| Formula | Symmetry | System | Theory | Remark | Result |
|---|---|---|---|---|---|
| Ga5Ir2Sr | Immm | - | DFT (r2SCAN) | - | electric field gradient (EFG) Vzz at iridium nuclei -10.4 ×10²¹ V/m²; EFG asymmetry parameter η at the Ir site 0.69 |
| tetragonal IrV | - | - | DFT (r2SCAN) | - | electric field gradient (EFG) Vzz at iridium nuclei 10.4 ×10²¹ V/m²; EFG asymmetry parameter η at the Ir site 0.04 |
| Ba6Rh2P | C2/m | - | r²SCAN+rVV10 | - | DOS at the Fermi level 0.47 per eV per atom; bare linear specific-heat coefficient γb 10.08 mJ/(mol K²) |
| Y3CP | Cmcm | - | DFT (r2SCAN) | - | net magnetization 0.00 μ_B/atom |
| CoBa2SbO6 | C2/m | - | r²SCAN+U | - | largest spin magnetic moment in an atom-centered sphere 2.99 μB |
| In2Te3 | Imm2 | - | r²SCAN+rVV10 | - | In rms displacement from equilibrium along a, ⟨u_a²⟩^(1/2), at 298 K 0.143 Å; r.m.s. amplitude of vibration of indium parallel to the b axis at 298 K 0.135 Å; root-mean-square displacement of indium along the c axis at 298 K 0.145 Å; Te rms displacement from equilibrium along a, ⟨u_a²⟩^(1/2), at 298 K 0.161 Å; r.m.s. amplitude of vibration of tellurium parallel to the b axis at 298 K 0.133 Å; root-mean-square displacement of tellurium along the c axis at 298 K 0.135 Å |
| AuIn2Te4 | P3m1 | - | r²SCAN+rVV10 | - | electric field gradient (EFG) Vzz at gold nuclei -0.60 ×10²¹ V/m²; EFG asymmetry parameter η at the Au site 0.00; Au NQCC (absolute value) 7.98 MHz; max. NQR freq. (Au) 3.99 MHz |
| BiAl2Sb | I-42d | V(Sb) | DD-RSH-CAM | further charges may be stable | charge-state transition level (+/−) referenced to the VBM 0.45 eV; charge-state transition level (+/−) under the CBM 0.90 eV; charge-state transition level (−/3−) referenced to the VBM 1.17 eV; charge-state transition level (−/3−) under the CBM 0.18 eV |
| VZrF6 | Fm-3m | - | r²SCAN + SOC | - | magnetic anisotropy energy density -0.014 MJ/m³; magnetocrystalline anisotropy energy -0.012 meV per magnetic atom |
| LaBaGe | Cmcm | - | DFT (r2SCAN) | - | electric field gradient (EFG) Vzz at barium nuclei -7.77 ×10²¹ V/m²; EFG asymmetry parameter η at the Ba site 0.53; Ba NQCC (absolute value) 44.3 MHz; max. NQR freq. (Ba) 23.2 MHz |
| VPd14Sn | P4/mmm | - | r²SCAN + SOC | - | magnetic anisotropy energy density 0.016 MJ/m³; magnetocrystalline anisotropy energy 0.025 meV per magnetic atom |
| CrLaAsO | P4/nmm | - | r²SCAN + SOC | - | magnetic anisotropy energy density 0.29 MJ/m³ |
| FeNb2P | P2_1/m | - | r²SCAN + SOC | - | magnetic anisotropy energy density 0.37 MJ/m³; magnetocrystalline anisotropy energy 0.14 meV per magnetic atom |
| GaIrV | Cmcm | 193Ir Mössbauer spectrum | DFT (r2SCAN) | - | quadrupole splitting (QS) at the Ir site -0.81 mm/s; electric field gradient (EFG) Vzz at iridium nuclei -5.06 ×10²¹ V/m²; EFG asymmetry parameter η at the Ir site 0.49 |
| Rh6CrSc | P4/mmm | - | r²SCAN + SOC | - | m_orb(Cr) for M ∥ c 0.009 μB; Cr orbital moment for magnetization along the a axis 0.011 μB |
| Zn2AgSr5 | I4/mcm | - | DFT (r2SCAN) | - | plasma frequency 1.93 eV; rms Fermi velocity ⟨v_F²⟩^(1/2) 2.54 ×10⁵ m/s; interconnect figure of merit ρλ 36.9 ×10⁻¹⁶ Ω m²; ωp,min 1.43 eV; maximum plasma frequency 2.14 eV; resistivity–mean free path product along the best axis 31.5 ×10⁻¹⁶ Ω m² |